Computed values

the hexagonal BaAg2Al(10-10) surface [P63/mmc] (d_slab = 7.9 Å) was studied in r2SCAN, where its surface energy equals 0.90 J/m2.